Calculated properties

Crystal, Symmetry, Case, Functional, Remark, Result
AgKO2, Pmmm, -, DFT-PBEsol, without LO-TO splitting, highest zone-center phonon 574 cm⁻¹
RhSrSi, P4/nmm, -, hybrid DFT (HSE06), -, density of states within about 0.2 eV of the Fermi level 0.415 states/eV per atom; shear modulus (Hill average) 32.56 GPa; Young's modulus (Hill average) 76.66 GPa; elastic constant C11 142.7 GPa; elastic constant C12 46.99 GPa; elastic constant C13 17.44 GPa
CdZrCu4, F-43m, -, DFT-PBEsol, -, density of states within about 0.2 eV of the Fermi level 0.221 states/eV per atom; shear modulus (Hill average) 70.19 GPa; Young's modulus (Hill average) 181.7 GPa; elastic constant C11 221.6 GPa; elastic constant C12 110.1 GPa; elastic constant C44 81.88 GPa
Rb2HgSe2, I4/mmm, on the lattice of K2HgSe2, DFT-PBEsol, -, mean electronic relative permittivity 3.793; long-wavelength refractive index (mean over directions) 1.948
LiHF, C2/m, -, PBEsol+D4, -, formation energy -1.95 eV per atom
V2S3Se, Pm, at the lattice parameters of Mo2S3Se, rVV10, -, density of states within about 0.2 eV of the Fermi level 0.435 states/eV per atom; spin polarisation near the Fermi level -60.62 %; largest spin moment on one atom 0.839 μB
Sn2AsTe, R-3m, -, DFT (r2SCAN), -, volume 27.5 Å³ per atom
HgAgNaGeSSe3, P1, "(010) biaxial strain, ε = +2%", DFT-PBEsol, without LO-TO splitting, highest zone-center phonon 352 cm⁻¹